[ωB97M-V//ωB97X-D3(BJ)] gas-phase ion-pair formation e⁻ + AlCl(NHtBu) → Al(NHtBu)⁺ + Cl⁻ + e⁻ (remark: not checked against measurements): thermochemical threshold energy at 0 K = 7.48 eV
[r2SCAN+rVV10] amorphous SiO2 with 4.1 OH per nm², reaction Mo(CO)6 → Mo(CO)5* + CO at a full inhibitor layer of 2,2,6,6-tetramethyl-3,5-heptanedione (enol) (bound by Hthd + OH* → C11H19O2* + H2O; 1.4 per nm²), 1.45 nm² cell (remark: not checked against measurements; one patch of a glass that a learned potential made; the reference layer relaxed to a lower form; the slab has a lower form): reaction energy (from the separated reactants to the adsorbed products) = 0.68 eV
[r2SCAN+rVV10] perovskite SrTiO₃:Ba (1 Ba_Sr per 4 f.u.), (111) film at -2% biaxial strain, space group Pm (remark: not checked against measurements; for one orientation of the dopants): strain energy relative to the stress-free cell = 56.9 meV per formula unit, mean in-plane stress (positive if tensile) = -8.1 GPa
[scalar-relativistic CCSD(T)] an isolated pair of neutral Ca and Cu atoms, lowest electronic state found, relative to the separate atoms (remark: not checked against measurements): interaction energy (0.6 Å apart) = 564.3 eV, interaction energy (0.7 Å apart) = 312.4 eV, interaction energy (0.8 Å apart) = 185.4 eV, interaction energy (0.9 Å apart) = 115.7 eV, interaction energy (1 Å apart) = 73.92 eV, interaction energy (1.1 Å apart) = 47.36 eV
[B3LYP-D4/C-PCM] sixth transition state in the aqueous cleavage of the Si-N bond of Si(NH2)3-NHSi(OH)3 (a cluster model of silicon nitride) by HF with H3O⁺, 3 further explicit waters, etchant at 1 mol/L, its parts already together, associative path; at this point: 2 H transfers: Si-N distance (bond to the leaving group) = 1.975 Å, magnitude of the imaginary frequency = 1023 cm-1
[r2SCAN on r2SCAN+rVV10 geometries] Si(110), with one H on each top Si atom, O atom (in C5H9O2; bonded to C, and to Si of the surface; accepting an H bond from O) of reacted acetylacetone (enol) (turned into C5H9O2 (with H from the slab, on Si)), coverage 0.80 per nm² (remark: other products may be lower): Bader charge of O (ground state) = -1.38 e, Bader charge of O (with the core hole, counting its charge) = -0.83 e, adsorbate's gain of Bader electrons with the core hole (which overstates the charge transfer) = 0.20
[r2SCAN+rVV10] MoO₂Cl₂ adsorption complex on clean Ti(0001), coverage 0.84 per nm², intact (remark: partly dissociated, with a bond stretched by over 18%; the slab's magnetism is unchecked; the slab's magnetism is probably much exaggerated): deformation energy of the surface = 0.60 eV, deformation energy of the adsorbate = 8.85 eV, interaction energy of the deformed adsorbate and surface = -18.94 eV, nonlocal dispersion term of the adsorption energy = -0.63 eV, zero-point energy change on adsorption = 0.01 eV, highest harmonic wavenumber of the adsorbate = 544 cm-1
[r2SCAN+rVV10] Ru(0001) with 1.0×10¹⁴ cm⁻² Cl adsorbed on the terrace, etch step *RuO3 + *Cl → RuO3Cl(g) (the Ru is an adatom, and takes Cl from the terrace), 1.01 nm² cell (remark: not checked against measurements; a structure isn't fully relaxed): reaction energy (to the adsorbed products, before desorption) = 0.63 eV